Simulation summary

When NiSiP₂ (P1̄) is calculated with DFT-PBE, the density is 4.06 g/cm³, the energy above competing phases is 44 meV/atom, the cohesive energy is 4.37 eV/atom and the states at Fermi level is 0.23 per eV per atom. When TcLi₂O₃ (C2/m) is calculated with DFT-PBE, the density is 4.89 g/cm³, the energy above competing phases is 15 meV/atom and the cohesive energy is 5.03 eV/atom. We ran DFT-r2SCAN on AlFeIr₂ (Fm3̄m) and found that its density is 14.34 g/cm³, its energy above competing phases is 6 meV/atom, its cohesive energy is 6.24 eV/atom and its states at Fermi level is 0.50 per eV per atom. We ran r²SCAN+rVV10 on chlorotrifluorosilane (SiClF₃) (R3m) and found that its density is 2.06 g/cm³, its energy above competing phases is 27 meV/atom and its cohesive energy is 4.66 eV/atom. When GaIrLa (Pnma) is calculated with DFT-r2SCAN, the density is 10.65 g/cm³, the cohesive energy is 5.48 eV/atom and the states at Fermi level is 0.63 per eV per atom. In the lab, TlF (Pbcm) shows a density of 8.23 g/cm³ (277 K) and a cohesive energy of 582 kJ/mol (heats of formation). We ran DFT-PBE on CsCl-type TlF (Pm-3m) and found that its density is 9.20 g/cm³, its energy above competing phases is 122 meV/atom and its cohesive energy is 3.19 eV/atom. We ran r²SCAN+rVV10 on ZnBi₂O₂Cl₄ (P4̄m2) and found that its density is 5.92 g/cm³ and its cohesive energy is 3.43 eV/atom. When SrBaSF₂ (P4/nmm) is calculated with r²SCAN+rVV10, the density is 4.69 g/cm³, the energy above competing phases is 80 meV/atom and the cohesive energy is 5.27 eV/atom. When barium calcium tungstate (Ba₂CaWO₆) (I4/m) is calculated with DFT-r2SCAN, the density is 6.66 g/cm³, the energy above competing phases is -69 meV/atom and the cohesive energy is 6.19 eV/atom. When Y4Ag4O9 (Cm) is calculated with DFT-r2SCAN, the density is 5.87 g/cm³. We ran DFT-r2SCAN on Mn3Cu3GeAs2 (P-62m) and found that its density is 7.19 g/cm³, its cohesive energy is 3.64 eV/atom and its states at Fermi level is 0.233 per eV per atom. When ZrCaLi₂O₄ (I4̄m2) is calculated with DFT-r2SCAN, the density is 3.67 g/cm³ and the energy above competing phases is 47 meV/atom. When Sn₃Cu₁₀Pd₅ (I4mm) is calculated with DFT-r2SCAN, the density is 9.81 g/cm³, the cohesive energy is 3.99 eV/atom and the states at Fermi level is 0.339 per eV per atom. Measurements on Fe2O3 (R-3c) find a cohesive energy of 4.97 eV per atom. Measurements on Fe2O3 (hematite, R-3c) find a density of 5.25 g/cm³. When ferric oxide (Fe₂O₃) (C2/m) is calculated with DFT-PBE, the density is 4.84 g/cm³, the energy above competing phases is 10 meV/atom and the cohesive energy is 5.11 eV/atom. We ran r²SCAN+rVV10 on Ca₆N (R3̄) and found that its density is 1.79 g/cm³, its energy above competing phases is 39 meV/atom, its cohesive energy is 2.94 eV/atom and its states at Fermi level is 0.78 per eV per atom. We ran r²SCAN+rVV10 on ZnLiRbS₂ (I4̄m2) and found that its density is 3.49 g/cm³, its energy above competing phases is -42 meV/atom and its cohesive energy is 3.39 eV/atom.